Computed values

In2O12W3 (space group Pbcn); r2SCAN meta-GGA; E_f: -2.17 eV/atom
Ge7Si6Sn (space group Cm); HSE06 hybrid DFT; computed width of the largest electronic gap close to EF: 0.837 eV; computed energy of the lowest unoccupied state relative to the highest occupied state: 0.837 eV
CCo4N (space group Fdd2); DFT (PBEsol); E_f: -0.05 eV/atom
Ag4Al5 (space group P-1); MS-PBEl; mean density of states in a window of roughly ±0.4 eV centred on EF: 0.314 states/eV per atom
MgNiO3 (space group R-3), (0001) surface, 13.5 Å film; HSE06 hybrid DFT; EA: 5.32 eV
BaTeSe2 (space group C2/c), (001) surface, 10.8 Å film; DFT (PBEsol); average nearest-neighbor distance ⟨dNN⟩: 2.732 Å; separation of the film's two opposite outermost atomic planes: 10.16 Å; minimum atomic pair distance r_min: 2.538 Å
AgGaV2 (space group P2_1/m); r2SCAN+D3(BJ); mean density of states in a window of roughly ±0.4 eV centred on EF: 0.669 states/eV per atom
C3Ta2Y2 (space group C2/m), (001) facet, 16.3 Å slab; DFT (PBEsol); mean density of states in a window of roughly ±0.2 eV centred on EF: 0.502 states/eV per atom